DFT results

Q: What does TASK give for MgAlNO [Pmc21]?
A: The conduction-band effective mass is 0.35 m_e.

Task: estimate the HSE06 result for ordered In$_{0.5}$Al$_{0.5}$Se [I$\bar{4}$2d].
Answer: conduction-band effective mass 0.35 m_e

Q: What does PBEsol give for Be3 S2 Te2 Zn1 [P3m1] (remark: doubtful)?
A: The conduction-band effective mass is 0.30 m_e.

Q: What does PBEsol give for Pb4HfZr3S12 [Pm]?
A: The conduction-band effective mass is 0.73 m_e.

Q: What does r2SCAN give for Cs3AuGe4 [Pmmn] (+2.4% biaxial strain in the (001) plane)?
A: The conduction-band effective mass is 0.70 m_e.

Task: estimate the SCAN result for ordered Sn$_{0.5}$Si$_{1.5}$O$_{3}$ [R3] (lattice fixed to that of SnGe$_{3}$O$_{6}$).
Answer: conduction-band effective mass 1.55 m_e

Task: estimate the r2SCAN result for Rb3 Se1 Ta1 Te3 [Cmc2$_{1}$] (ordered Cm structure with 40% unlike-atom pairs).
Answer: conduction-band effective mass 0.96 m_e

Q: What does optB88-vdW give for Au1 La1 O2 [Pnnm] (under biaxial strain of +1% in the (010) plane)?
A: The conduction-band effective mass is 0.46 m_e.

Task: estimate the vdW-DF-C09 result for H8 Si1 [I$\bar{4}$m2] (0.5 GPa) (remark: doubtful).
Answer: conduction-band effective mass 0.87 m_e

Task: estimate the rVV10 result for C8H7ClO2Ru [P-1] (remark: doubtful: the cell isn't fully relaxed).
Answer: conduction-band effective mass 2.82 m_e

Q: What does r2SCAN give for Na2LiAsSe4 [I-4]?
A: The conduction-band effective mass is 0.76 m_e.

Q: What does BEEF-vdW give for Ba3 Ge2 O8 Sr1 [Amm2] ([100]–[010] shear strain: +4.5%)?
A: The conduction-band effective mass is 0.43 m_e.

Q: What does PBEsol give for ordered Sn$_{0.625}$Ge$_{0.375}$O [I4mm]?
A: The conduction-band effective mass is 0.25 m_e.

Task: estimate the rev-vdW-DF2 result for SbCl5 [P63/mmc] (at 1 GPa).
Answer: conduction-band effective mass 0.32 m_e

Q: What does MS2 give for Hf1 O4 Sn1 [P$\bar{4}$m2] (9 GPa)?
A: The conduction-band effective mass is 0.30 m_e.

Task: estimate the SG4 result for BaLa2SnO6 [R-3].
Answer: conduction-band effective mass 0.47 m_e